Computed values

| Crystal | Symmetry | Case | Method | Remark | Step dipole moment per period (positive if it lowers the work function) [D] |
|---|---|---|---|---|---|
| cobalt metal | P63/mmc | step along [0001] on the (10-10) surface, monolayer-high step on the unreconstructed (3-1-20) vicinal surface, 6.1 Å wide terraces with closely spaced top two planes, edge termination second lowest in PBEsol energy, with 5-fold coordinated Co as its least coordinated atom | PBEsol | such dipoles came out smaller than the few measured ones | 0.331 |